Simulation summary

| formula | symmetry | case | method | mean distance from Al to its 12 nearest neighbours [Å] |
|---|---|---|---|---|
| Pt2Pd2Ni2AlGa | Pmmm | 2 + 2 superlattice | PBEsol | 2.659 |